1. tetragonal GeHf8Ni3 (space group P422): MACE-MPA-0 (machine-learned potential) transverse speed of sound in a polycrystal 1.796 km/s, elastic Debye temperature 227.7 K
2. monoclinic sodium hydroxide: DFT (r2SCAN) calculated widest gap near the Fermi level 3.756 eV, calculated gap between filled and empty levels 3.756 eV
3. CoAl3 (space group Cmcm), neutral B interstitial, 24-atom cell, Al-rich: WC (remark: doubtful: it includes the strain energy of another functional's geometry) defect formation energy 2.32 eV
4. monoclinic ordered Ge0.4375Si0.5625 (space group Cm), phosphorus-on-silicon substitution (site 7 of 9), 5.56% P: vdW-DF2 calculated widest gap near the Fermi level 0.474 eV, calculated gap between filled and empty levels 0.000 eV
5. B2 CoGa (space group Pm-3m), beryllium-on-cobalt substitution, 1 in 16: DFT (r2SCAN) (remark: doubtful: it includes the strain energy of another functional's geometry) substitution energy 0.49 eV
6. tetragonal BiScSe (space group P4/nmm), neutral oxygen at an interstitial site, 24-atom cell, from the pure elements: DFT (LDA) (remark: doubtful: it includes the strain energy of another functional's geometry) defect formation energy -4.25 eV
7. orthorhombic AlSZr3 (space group Cmcm), neutral aluminum interstitial, 30-atom cell: r2SCAN+SOC density of states within about 0.4 eV of the Fermi level 0.570 states/eV per atom
8. hexagonal Al3Ca3PtSn2 (10-10) (space group P-62m), 6.3 Å film: r2SCAN+SOC (remark: doubtful: it includes the strain energy of another functional's geometry) surface energy 0.95 J/m²